DFT (r2SCAN) gives MoNiAg2Al6 in Amm2, No. 38 (under an applied pressure of 9 GPa) a distance from Ni to its farthest first-shell neighbor of 2.751 Å and a volume change of -6.038 %.